formula; space group; theory; result
NaB3S5; P1; DFT (r2SCAN); "nearest-neighbour B–S distance 1.77 Å; nearest-neighbour Na–S distance 2.92 Å"
triclinic Co₁₃Ni₂; #2; DFT (r2SCAN); "NN Co–Co separation 2.39 Å; nearest-neighbour Co–Ni distance 2.43 Å"